| Formula | Space group | Theory | Remark | Result |
|---|---|---|---|---|
| Hf3Te2 | I4/mmm | r2SCAN+rVV10 | - | DOS within ~0.4 eV of E_F 0.474 states/eV per atom |
| In5N2PSbAs | Cm | LDA | - | DOS within ~0.4 eV of E_F 0.133 states/eV per atom |
| Ta2Pd3Ru3Si4 | I4/mmm | r2SCAN+D3(BJ)-ATM | - | DOS within ~0.4 eV of E_F 0.613 states/eV per atom; energy relative to the composition-weighted average of TaRu3Si2 and TaPd3Si2 in their P4/mmm forms 49.40 meV atom⁻¹ |
| Ta3Mo2Rh | P4/mmm | PBEsol | - | DOS within ~0.4 eV of E_F 0.650 states/eV per atom |
| Co2NbV | P4/mmm | HSE06 | - | DOS within ~0.4 eV of E_F 0.844 states/eV per atom; highest phonon frequency at q = 0 for the cell used in the calculation 309.3 1/cm; energy relative to the composition-weighted average of CoV and CoNb in their P4/mmm forms 14.53 meV atom⁻¹ |
| Ti3ZnAl2 | P4/mmm | LDA | - | DOS within ~0.4 eV of E_F 0.894 states/eV per atom |
| Fe4Si3Ge | Im-3m | HSE06 | doubtful | DOS within ~0.4 eV of E_F 0.071 states/eV per atom |
| HfTi3S3Se5 | Pm | LDA | - | DOS within ~0.4 eV of E_F 0.307 states/eV per atom |